DFT results

Crystal  Symmetry  Case  Functional  Remark  Result
Ni4AgPdSn2  R3m  -  LDA (VWN)  -  DOS near E_F (about ±0.2 eV) 0.615 states/eV per atom
TaWSe2Te2  P3m1  -  rev-vdW-DF2  -  DOS near E_F (about ±0.2 eV) 0.530 states/eV per atom
Mg3 S1 Se5 Zn3  Cm, monoclinic  -  LDA  -  hole effective mass (harmonic mean over directions) 0.354 m₀
GaAlNP  Cm  -1% biaxial strain in the (010) plane  PBE  -  mean atomic volume 15.3 Å³/atom
PZT 50/50  I4/m, tetragonal  +1% equibiaxial strain in (110)  PBEsol  -  strain energy 2.513 meV atom⁻¹; average in-plane stress (tensile positive) 3.333 GPa
B1 C1 In2 W2  Amm2, orthorhombic  -  PBE  -  calculated VBM–CBM gap 0.00 eV
barium zirconium titanium oxide (Ba₃ZrTi₂O₉)  P4/mmm, tetragonal  +4.5% shear deformation between [110] and [001]  r2SCAN  doubtful  hole effective mass (harmonic mean over directions) 1.317 m₀
bismuth ruthenium iron oxide (Bi₂RuFeO₆)  Cm, monoclinic  -  RPBE  -  net magnetization 0.58 Bohr magnetons per atom
Al2 Mg1 O6 Si1  P3̄m1, trigonal  +3% (0001) biaxial strain, out-of-plane dimension fixed  PBE+D3(BJ)  -  hole effective mass (harmonic mean over directions) 1.317 m₀; strain energy 23.64 meV atom⁻¹; average in-plane stress (tensile positive) 11.69 GPa
ordered Mg₀.₇₅Zn₀.₂₅O  Imm2, orthorhombic  under uniaxial strain of -2% in the [100] direction  rSCAN  -  average electron effective mass 0.33 m₀
Ga3 In3 S2 Se4  Cm, monoclinic  under uniaxial strain of -1% in the [100] direction  rev-vdW-DF2  -  hole effective mass (harmonic mean over directions) 0.172 m₀; strain energy 0.292 meV atom⁻¹; uniaxial stress (tension positive) -0.279 GPa
CoPd intermetallic  C2/m, monoclinic  +1% equibiaxial strain in (100)  PET-OMat-S (machine-learned potential)  -  mean atomic volume 13.5 Å³/atom
manganese nickel tungsten oxide (Mn₂Ni₂W₂O₉)  P3̄c1, trigonal  -  PBE+U  -  net magnetization 0.80 Bohr magnetons per atom
Al1 Ga1 N2 O8  C2, monoclinic  -  PBE  -  smallest first-neighbour distance of gallium 1.871 Å; maximum distance from Ga to its first-shell neighbors 1.928 Å
I1 N1 Na1 Ti1  R3m, rhombohedral  -  PET-OMat-S (machine-learned potential)  -  mean atomic volume 18.7 Å³/atom
GeSiO4  C2221  -1% uniaxial strain along [001]  PBEsol  -  hole effective mass (harmonic mean over directions) 2.562 m₀; strain energy 0.351 meV atom⁻¹; uniaxial stress (tension positive) -0.407 GPa